When a single Co adatom on the Cu_0.75Ga_0.25 top layer of Cu(100) is calculated with transition-state theory on r2SCAN+rVV10 (remark: not checked against measurements; the added element's arrangement is assumed; the prefactor is assumed, and may be tenfold off), the exchange rate per path with a surface atom at 25 °C is 60 s⁻¹, the exchange rate per path with a surface atom at 100 °C is 8900 s⁻¹, the exchange rate per path with a surface atom at 250 °C is 2.7e+06 s⁻¹ and the exchange rate per path with a surface atom at 400 °C is 6.3e+07 s⁻¹.
When an individual In atom on the (100) surface of Al is calculated with transition-state theory on r2SCAN+rVV10 (remark: this method missed its lab check on barriers; the prefactor is assumed, and may be tenfold off), the exchange rate per path with a surface atom at 25 °C is 960 s⁻¹, the exchange rate per path with a surface atom at 100 °C is 70000 s⁻¹, the exchange rate per path with a surface atom at 250 °C is 9.4e+06 s⁻¹ and the exchange rate per path with a surface atom at 400 °C is 1.4e+08 s⁻¹.